First-principles data

formula  case  method  remark  result
C2H2/cubic TaN(100) adsorption system (bare surface, distorted)  coverage 0.65 per nm², intact  r²SCAN+rVV10  the thin slab distorts; the surface is metastable, as it has a lower form; a bond of the surface opens  minimum C-Ta distance between adsorbate C and surface Ta 2.15 Å; minimum C-N distance between adsorbate C and surface N 1.39 Å; largest C-C bond length change upon adsorption 0.236 Å; largest change in d(C–H) from the free to the adsorbed molecule 0.036 Å
Cp adsorbed on Si-terminated TaSi2(10-12)  -  rev-vdW-DF2  -  nearest surface Ta distance from adsorbate C 2.62 Å; nearest surface Si distance from adsorbate C 1.95 Å; largest C-C bond length inside the adsorbate 1.50 Å
C2H4 adsorbed on the bare (110) facet of Ta  coverage 0.81 per nm², intact  vdW-DF2  at best metastable, as a reacted form is lower in r2SCAN+rVV10  minimum C-Ta distance between adsorbate C and surface Ta 2.33 Å